Simulation summary

| formula | space group | case | theory | remark | IP [eV] |
|---|---|---|---|---|---|
| IrPTe | Pca21 | (010) surface, 12.1 Å film | r2SCAN | - | 5.19 |
| ordered Mg0.5Zn0.5S(110) | I-42d, tetragonal | t_film = 7.8 Å | BLYP | - | 5.97 |
| ordered Sn0.4Ge0.2Si0.4(001) | C2/m, monoclinic | hydrogen-terminated film, 11.5 Å thick | HSEsol | doubtful: this k-mesh is coarse for a metal | 4.69 |
| FrRuF6(11-20) | R-3m, rhombohedral | t_film = 4.1 Å | HISS | - | 10.37 |
| FrCrSe2(11-20) | R-3m, rhombohedral | t_film = 7.7 Å | HSE06 | - | 3.71 |
| Rb2UO4(100) | I4/mmm, tetragonal | t_film = 4.3 Å | PBEsol | - | 3.87 |
| Cs2SnBr4I2(100) | I4/mmm, tetragonal | t_film = 15.9 Å | HISS | - | 7.40 |
| Cd2HgS2Se | Cmc21 | (100) surface, 6.3 Å film | PBEsol | - | 5.77 |
| SnHg3Se4 | I-42m | (100) surface, 15.7 Å film | WC | - | 4.52 |
| Na3Ba3AsSb2 | P-62m | (10-10) surface, 14.4 Å film | HSE06 | - | 3.07 |
| Rb2LiAlF6(11-20) | P-3m1, trigonal | t_film = 11.7 Å | HSE06 | - | 8.73 |
| CsNa5Bi2 | P3m1 | (11-20) surface, 13.6 Å film | r2SCAN | - | 3.11 |
| WSSe | Pnma, orthorhombic | two-dimensional (2D) nanosheet, thickness of 2 layers | rVV10 | - | 5.23 |
| InGa3AsSb3(11-20) | R3m, rhombohedral | t_film = 10.8 Å | r²SCAN+D3(BJ)-ATM | - | 4.81 |
| SrLaAgSe3 | P21/m | (100) surface, 7.6 Å film | PBEsol | - | 4.99 |
| CdSiPAs(010) | Cc, monoclinic | t_film = 4.1 Å | PBEsol | - | 5.55 |
| Ca3Al2Ge4(110) | C2/m, monoclinic | t_film = 3.8 Å | r2SCAN | - | 3.34 |
| Tl2PtCl4Br2(101) | I4/mmm, tetragonal | t_film = 22.8 Å | r2SCAN | - | 6.90 |
| pyrite-type GeN2(001) | Pa-3, cubic | t_film = 4.7 Å | HSE06 | - | 5.65 |
| Ga3Al2P2Sb3(11-20) | R3m, rhombohedral | t_film = 4.1 Å | LDA | - | 5.43 |
| Hg3STe2(100) | Cmc2_1, orthorhombic | t_film = 6.7 Å | LDA | - | 5.57 |
| orthorhombic LaYO3 | Pnma | (001) surface, 11.7 Å film | r²SCAN+D3(BJ)-ATM | - | 5.00 |
| SrYAgSe3(010) | P2_1/m, monoclinic | t_film = 8.2 Å | TASK | - | 5.24 |
| Hf2CuIn | I4/mmm | (100) surface, 4.4 Å film | HSE06 | - | 4.14 |